Compound & Space group & Theory & Ba 5d contribution to N(E$_{F}$) in states per eV per Ba atom & Sr 4d contribution to N(E$_{F}$) in states per eV per Sr atom & Zn 3d contribution to N(E$_{F}$) in states per eV per Zn atom & Si 3p contribution to N(E$_{F}$) in states per eV per Si atom \\
\hline
BaSr$_{2}$Zn$_{2}$Si$_{2}$ & R-3m & r2SCAN+rVV10 & 0.55 & 0.43 & 0.005 & 0.13 \\